With PET-OMat, by classical dynamics at 300 K, we obtain for orthorhombic GaTi2Zr [No. 63] (temperature: 1200) a linear CTE at 300 K (MD, universal potential) of 9.4 ppm/K.
With r2SCAN, we obtain for TlCaI3 [C2/m] a theoretical minimum direct band gap of 3.74 eV.